According to Tersoff (force field), the (11-20) surface of CSi2 (space group P3m1) (9.6 Å film) has a γ_surf of 1.3 J/m2.